Crystal  Symmetry  System  Method  Remark  Result
MgLa3O  Pm-3m  -1% uniaxial strain along [001]  MACE-MPA-0 (machine-learned potential)  -  energy relative to the unstrained cell 0.508 meV/atom; uniaxial stress, positive in tension -0.609 GPa
P2-CoNaO₂  P6₃/mmc  sheared by +1.5% between the [1-100] and [0001] axes  PET-OMAD-S+D3(BJ) (machine-learned potential)  -  energy relative to the unstrained cell 0.429 meV/atom; shear stress 1.009 GPa
CdCsLaTe₃  Cmcm  ε_[100] = -0.75%, uniaxial  PET-OMat-S (machine-learned potential)  -  energy relative to the unstrained cell 0.260 meV/atom; uniaxial stress, positive in tension -0.265 GPa
BaNiO3  P63mc  +2.25% biaxial strain in the (0001) plane  PBEsol  doubtful  energy relative to the unstrained cell 7.892 meV/atom